Simulation summary

crystal  space group  functional  result
Al2CaAs2  #194  r2SCAN  ρ_calc 3.49 g/cm³; formation energy with respect to competing phases 25 meV/atom
Ni7O8  Cmmm  HSE06  theoretical direct band gap 2.47 eV; ρ_calc 6.32 g/cm³; formation energy with respect to competing phases 33 meV/atom